{"compound": "the reaction Ru(acac)2(CO)2* → Ru(acac)(CO)2* + acac* on Al-terminated RuAl(100) precovered with 22.3 Ru per nm²", "system": "1.61 nm² cell, acac: acetylacetonate", "method": "optB88-vdW//rev-vdW-DF2", "remark": "the same calculation in rev-vdW-DF2 missed its lab check on clean surfaces' barriers; the program warned about an electronic state; the search may have missed a lower arrangement of the layer; DFT didn't follow the whole path", "ETS − EIS, with the adsorbed reactant as initial state [eV]": 0.57, "transition-state level on the energy profile, with the gas-phase reactant as zero [eV]": -4.60}
{"compound": "decomposition of *Ru(CO)₅ to *Ru(CO)₄ and *CO on NH-modified Ru(0001) (NH coverage 7.5 nm⁻²)", "system": "A = 1.59 nm²", "method": "RPBE//rev-vdW-DF2", "remark": "a ligand is bound by another atom than usual; an adsorbed state may be short-lived; it may split as it lands; the layer has a lower arrangement that the search missed; the top lies below the separated reactants or products", "ETS − EIS, with the adsorbed reactant as initial state [eV]": -0.04}
{"compound": "SiI₃OCH(CH₃)₂(ads) → SiI₂OCH(CH₃)₂(ads) + I(ads) on Ti₅Si₃(0001) with mixed Si/Ti termination", "method": "RPBE//rev-vdW-DF2", "remark": "the program warned about an electronic state; an adsorbate has partly split; it probably has a faster way to split", "ETS − EIS, with the adsorbed reactant as initial state [eV]": 0.09}
{"compound": "dissociation of adsorbed H₂ into 2 adsorbed H atoms on Ir(211) at an EtCp coverage of 2.2 nm⁻²", "system": "A = 1.82 nm²", "method": "RPBE//rev-vdW-DF2", "remark": "the saddle is mainly another motion than the bond's breaking", "ETS − EIS, with the adsorbed reactant as initial state [eV]": 0.22, "Ea of the reverse step, with the products adsorbed apart as the reference [eV]": 1.20}
{"compound": "reaction HiPr-amd* → iPr-amd* + H* on Ni/Si-terminated NiSi(010) (axes b < a < c)", "system": "HiPr-amd: N,N'-diisopropylacetamidine, iPr-amd: N,N'-diisopropylacetamidinate", "method": "rev-vdW-DF2", "remark": "this method missed its lab check", "ETS − EIS, with the adsorbed reactant as initial state [eV]": 1.03, "transition-state level on the energy profile, with the gas-phase reactant as zero [eV]": -1.29}
{"compound": "elementary step MoOCl₄* → MoCl₄* + O* on CO-covered Mo(321) with 7.2 preadsorbed CO per nm²", "system": "A = 1.11 nm²", "method": "RPBE//rev-vdW-DF2", "remark": "the layer rearranges into a higher form than its reference, and a lower one may exist; it may split as it lands; the saddle has no imaginary mode on a rigid slab; further bonds break past the saddle", "ETS − EIS, with the adsorbed reactant as initial state [eV]": 0.22}
{"compound": "reaction CH3C(CH2)CH2* → tmm* + H* on Al-terminated NiAl(100)", "system": "tmm: trimethylenemethane", "method": "rev-vdW-DF2", "remark": "this method missed its lab check", "ETS − EIS, with the adsorbed reactant as initial state [eV]": 0.82}
{"compound": "the reaction CH2NCH* → CH2NC* + H* on Al/Cu-terminated η2-CuAl(001) (axes b < c < a)", "method": "RPBE//rev-vdW-DF2", "ETS − EIS, with the adsorbed reactant as initial state [eV]": 1.50}
{"compound": "N₂(ads) → 2 N(ads) on Rh(211) covered with 9.4 NH nm⁻²", "system": "A = 1.07 nm²", "method": "RPBE//rev-vdW-DF2", "remark": "the barrier may be too high, as the path starts above the reactants' lowest state; the layer rearranges into a higher form than its reference, and a lower one may exist; the reactant is unbound in this method, so this means little", "ETS − EIS, with the adsorbed reactant as initial state [eV]": 3.35}
{"compound": "reaction Ta(NH2)Cp(CO)2* → TaCp(CO)2* + NH2* on N-terminated ε-TaN(10-11)", "method": "optB88-vdW//rev-vdW-DF2", "remark": "the same calculation in rev-vdW-DF2 missed its lab check; further bonds break past the saddle", "ETS − EIS, with the adsorbed reactant as initial state [eV]": 0.48}
{"compound": "SiH₂(ads) → SiH(ads) + H(ads) on CoSi₂(110) with mixed Co/Si termination", "method": "RPBE//rev-vdW-DF2", "remark": "the saddle has no imaginary mode on a rigid slab", "ETS − EIS, with the adsorbed reactant as initial state [eV]": 0.00}
{"compound": "cleavage of C₂H₅* into C₂H₄* + H* on a D0₂₃ ZrAl₃(110) slab terminated by Al", "method": "RPBE//rev-vdW-DF2", "ETS − EIS, with the adsorbed reactant as initial state [eV]": 1.35}
{"compound": "CH₄* → CH₃* + H* step on Al₃Ti(110) with Al termination and 8.6 CH₃ per nm² preadsorbed", "system": "A = 1.4 nm²", "method": "r²SCAN+rVV10//rev-vdW-DF2", "remark": "the same calculation in rev-vdW-DF2 missed its lab check on clean surfaces' barriers; the surface itself rearranges; the layer rearranges into a lower form than its reference; an adsorbed state may be short-lived; the layer has a lower arrangement that the search missed; counts from the reactant's rearranged layer; the top may be too high, as its layer is in a higher form than the reactant's; the layer is metastable", "ETS − EIS, with the adsorbed reactant as initial state [eV]": 2.77}
{"compound": "reaction Al(N(CH3)2)3* → Al(N(CH3)2)2* + N(CH3)2* on Al-terminated θ-CuAl2(001) precovered with 2.2 hfac per nm²", "system": "1.83 nm² cell, hfac: hexafluoroacetylacetonate", "method": "rev-vdW-DF2", "remark": "this method missed its lab check on clean surfaces' barriers; the surface itself rearranges; the layer rearranges into a higher form than its reference, and a lower one may exist; the layer has a lower arrangement that the search missed; the search may have missed a lower arrangement of the layer", "ETS − EIS, with the adsorbed reactant as initial state [eV]": 1.65}
{"compound": "dissociation of adsorbed RhCl(CO)₂ into adsorbed Rh(CO)₂ and adsorbed Cl on the Si-terminated (011) surface of MnP-type RhSi (b < a < c setting) precovered with 7.6 I per nm²", "system": "A = 1.58 nm²", "method": "rev-vdW-DF2", "remark": "this method missed its lab check on clean surfaces' barriers; the saddle is mainly another motion than the bond's breaking", "ETS − EIS, with the adsorbed reactant as initial state [eV]": 1.07}
{"compound": "SiH₂I₂* → SiHI₂* + H* on Br-precovered, Si-terminated tetragonal MoSi₂(112) (6.5 Br/nm²)", "system": "A = 1.24 nm²", "method": "rev-vdW-DF2", "remark": "this method missed its lab check on clean surfaces' barriers; the surface itself rearranges; the layer has a lower arrangement that the search missed; the layer rearranges into a higher form than its reference, and a lower one may exist", "ETS − EIS, with the adsorbed reactant as initial state [eV]": 1.56}